Computed values

DFT (PBE) run on ordered ZnS0.2Se0.6Te0.2 (Imm2) finished: bulk modulus B_0 = 55 GPa
DFT (PBEsol) run on As2 Ga3 Sb1 (I-4m2) finished: bulk modulus B_0 = 59 GPa
DFT (PBEsol) run on HfSiC2 (P3m1) finished: bulk modulus B_0 = 175 GPa
MACE-MPA-0 (machine-learned potential) run on K1 La1 O6 Sn2 (P4/mmm) finished: bulk modulus B_0 = 148 GPa
DFT (PBE) run on Bi1 Sb1 (P6_3/mmc) finished: bulk modulus B_0 = 48 GPa
MACE-MPA-0 (machine-learned potential) run on Ca1 Hf1 Hg3 Pd7 (Pm) finished: bulk modulus B_0 = 64 GPa
optB88-vdW run on half-Heusler TiPdSn finished: bulk modulus B_0 = 114 GPa
vdW-DF2 run on Ti2GeO6 (C2) finished: bulk modulus B_0 = 19 GPa